{"compound": "NiPt3Ge2Si2", "space_group": "Pm", "system": "uniaxial [001] strain of +2.4%", "method": "r2SCAN meta-GGA", "volume [Å³/atom]": 15.2}